Simulation summary

Crystal	Symmetry	Case	Method	Remark	Result
alpha-quartz SiO2	P3221	carbon at the oxygen position next to potassium at an interstitial site (C_O–K_i), charge state 0, C1 symmetry	HSE06 at r2SCAN's lattice	-	mean distance from C to 3 Si neighbours (for the defect's C) 1.833 Å
bare (111)-oriented copper surface	-	surface Cu atom (bonded to 9 Cu, and to C of the adsorbate; 0.1 Å above the adsorbate-free surface's top heavy atom; one of 2 alike) beside reacted MgCp2 (split into C5H5Mg (on Cu) and C5H5 (on Cu)), surface concentration Γ = 1.14 nm⁻²	PBEsol ΔSCF on r2SCAN+rVV10 geometries	its lab check passed, but had no case like this; other products may be lower	core-level Cu 2p3/2 binding energy (from the Fermi level, calibrated to one measured line) 932.75 eV; core-level Cu 2p3/2 binding-energy shift (relative to the substrate's own line) -0.06 eV
Ga2O3 (amorphous)	-	O atom (bonded to 3 Ga; 2.57 Å from the defect) at an O vacancy (charge 0; the missing O was bonded to 3 Ga; nearest metals Ga at 1.2 Å, Ga at 1.9 Å, Ga at 2.5 Å, Ga at 3.3 Å and Ga at 3.4 Å)	r2SCAN	such values missed their lab check; a learned potential made the glass; includes a lasting rearrangement of the glass	quadrupole coupling C_Q of ¹⁷O -5.99 MHz; field-gradient asymmetry η 0.88
β1-Cu3Al	Fm-3m	crystal structure from r2SCAN	PBEsol + Boltzmann transport with a constant mean free path	the same calculation in r2SCAN missed its lab check; the lattice has imaginary phonons at 295 K in one or more functionals	apparent carrier density from the size of the mean Hall coefficient at 295 K 13.1 ×10²² cm⁻³; Hall mobility at 295 K per nm of mean free path 0.670 cm²/(V s)